| Crystal | Case | Functional | Remark | Result |
|---|---|---|---|---|
| N-decorated O vacancy near the interface of amorphous HfO₂ on amorphous In₂O₃ | d_int = 5.4 Å (in a-HfO₂, from interface #1) | DFT-r2SCAN | one site in one model; a nearby site is lower; a lower state of another sort isn't counted; a lower structure may be missing; the passivant doesn't stay bonded at the defect; includes a wider rearrangement of the stack; an unsure charge correction; not checked against measurements | E_reaction (passivation, N₂ reservoir) at EF = E_midgap of amorphous In₂O₃, negative for exothermic 1.44 eV |
| near-interface V_O–N complex for SiO₂ on polar-face 4H-SiC | 0.9 Å into the a-SiO₂ from interface 1, (0001) Si face of 4H-SiC in contact with SiO₂ | DFT-HSE06 | one site in one model; not checked against measurements | reaction energy of defect passivation against molecular N₂, with the Fermi level half the band gap above the 4H-SiC valence band edge (positive if endothermic, negative if exothermic) -0.64 eV; ΔE_pass for NH₃ → 3/2 H₂ passivation (exothermic < 0), EF at midgap of 4H-SiC 0.47 eV |